{"compound": "CH3CH2I* → CH2CH2I* + H* on Ir(111) already carrying 7.8 × 10¹⁴ Cl adatoms/cm²", "system": "A = 1.03 nm²", "method": "r2SCAN+rVV10//rev-vdW-DF2", "remark": "not checked against measurements; the search may have missed a lower arrangement of the layer", "ΔrE for separately adsorbed species [eV]": 1.11}